Calculated properties

With HSE06-D3(BJ)//r2SCAN+rVV10, we obtain for the ligand transfer F* + TiCl4 → Cl* + TiFCl3, which hands Cl to a top Al atom (originally bonded to 5 F) on α-AlF3(01-12) at its fivefold-coordinated site (1.92 nm² surface cell) (remark: not checked against measurements; the ligand ends on another atom) a reaction energy from the separated reactants to the separated products of 0.11 eV and a desorption energy of the product molecule of 0.49 eV.
With r2SCAN+rVV10//rev-vdW-DF2, we obtain for SiHCl(ads) → SiCl(ads) + H(ads) on the Mo(110) surface (remark: not checked against measurements) a reaction energy with each species adsorbed separately of -0.51 eV.
With rev-vdW-DF2, we obtain for WOI(ads) → WO(ads) + I(ads) on the W(110) surface (remark: this method puts whole depositions too far uphill) a reaction energy with each species adsorbed separately of 0.29 eV.
With optB88-vdW//r2SCAN+rVV10, we obtain for the reaction Hacac → acac* + H* (by O-H scission; Hacac = acetylacetone (enol)) on amorphous Ta2O5 with 4.7 OH per nm² (1.27 nm² cell) (remark: not checked against measurements; one patch of a glass that a learned potential made; the product is barely a minimum; the slab has a lower form) a reaction energy to the adsorbed products, relative to the separated reactants of -1.26 eV.
Calculations on the reaction CH2C(O)O* → CH2CO* + O* on Pt(111) with rev-vdW-DF2 (remark: not checked against measurements) yield a reaction energy with each species adsorbed separately of 0.04 eV.
With RPBE//rev-vdW-DF2, we obtain for the elementary step TiBr4* + * → TiBr3* + Br* on Al3Ti(110) with Al termination (remark: this method puts whole depositions too far uphill; the program warned about an electronic state) a reaction energy with each species adsorbed separately of 0.01 eV.
With r2SCAN+rVV10, we obtain for the reaction [CH3O3S]* + Ru(EtCp)2 → EtCp* + [CH3O3S]Ru(EtCp) (Ru(EtCp)2 = bis(ethylcyclopentadienyl)ruthenium) at a full inhibitor layer of methanesulfonic acid (bound by MeSO3H + OH* → CH3SO3* + H2O; 3.4 per nm²), less one molecule per cell, on amorphous SiO2 with 4.1 OH per nm² (1.45 nm² cell) (remark: not checked against measurements; one patch of a glass that a learned potential made; the slab has a lower form) a reaction energy to the adsorbed products, relative to the separated reactants of 2.10 eV and a reaction energy from the separated reactants to the separated products of 2.77 eV.
Calculations on the reaction CHC* → C2* + H* on Ru/Si-terminated CsCl-type RuSi(110) with r2SCAN+rVV10//rev-vdW-DF2 (remark: not checked against measurements) yield a reaction energy with each species adsorbed separately of 0.96 eV.
With r2SCAN+rVV10, we obtain for the etch step HBr(g) → Br (on 1 Zn) + H (on 1 O) (HBr splitting its H-Br bond, starting over Zn and O) on clean wurtzite ZnO(10-10) surface (1.34 nm² surface cell) (remark: not checked against measurements) a product energy minus the sum of the isolated reactant energies of -2.29 eV and an energy of the same dissociation (from the separated reactants to its lowest product found, which may be bonded otherwise than in the equation) of -2.45 eV.
Calculations on the reaction Al-N + NH3 → Al-NH2 + H-N of one molecule with one Al-N bond in AlN (amorphous) (one scissile bond of 1.86 Å picked for a low-energy TS, attacked Al centre bearing 4 N, departing N bearing 4 Al at 86°, 107° and 162° to the scissile bond) with rev-vdW-DF2 on r2SCAN+rVV10 geometries (remark: the same calculation in r2SCAN+rVV10 missed its lab check on reaction energies; a learned potential made the glass; other bonds change too; the search is unsure in glasses with a metal; the attacked bond doesn't fully break) yield an energy of the product minus that of the free molecule plus the empty glass of -0.19 eV.
With optB88-vdW//rev-vdW-DF2, we obtain for the elementary step NH3* + Cl* → NH2* + HCl* on TiSi(210) with Si termination (b < c < a setting) (remark: not checked against measurements) a reaction energy with each species adsorbed separately of 1.53 eV.
Calculations on the reaction O-H* + Hf(MeCp)2Me2 → O-Hf(MeCp)Me2* + MeCpH (Hf(MeCp)2Me2 = dimethylbis(methylcyclopentadienyl)hafnium) at a full inhibitor layer of butanethiol (bound by BuSH + OH* → C4H9S* + H2O; 3.3 per nm²), less one molecule per cell, on a-HfO2 (6.7 OH/nm²) (1.19 nm² supercell) with rev-vdW-DF2//r2SCAN+rVV10 (remark: not checked against measurements; one patch of a glass that a learned potential made) yield a reaction energy to the adsorbed products, relative to the separated reactants of -0.85 eV.